Within r2SCAN, intermetallic NiRh2Pt6 (C2/m, monoclinic) is found to have a calculated band gap with spin-orbit coupling of 0.00 eV.
Mg4Au3As (R-3m) was studied in r2SCAN, where its shear modulus equals 21.0 GPa, its Young's modulus equals 57.0 GPa, its Poisson ratio equals 0.36, its density equals 8.75 g/cm³, its hydrostatic bulk modulus equals 60.1 GPa and its universal anisotropy index equals 1.1.
AuP2 (gold phosphide) (Cmmm, orthorhombic) was studied in r2SCAN, where its absorption of a small sphere in water (400 to 700 nm) equals 19 μm²/μm³ and its absorption of a small sphere in water (700 to 1350 nm) equals 8.4 μm²/μm³.
Within r2SCAN, Nb3AuN (niobium gold nitride) (Cmcm, orthorhombic) is found to have an interband ε2 (3 eV) of 19 and an interband ε2 (5 eV) of 9.1.